First-principles data

SiO2 (Cc), (010) facet, 8.8 Å thick; PBEsol; VBM depth below vacuum: 6.7 eV [measured: SiO2 (amorphous): ionisation energy 9.4 eV]
zinc-blende BP, (110) facet, 11.2 Å thick; r2SCAN+D3(BJ); VBM depth below vacuum: 5.7 eV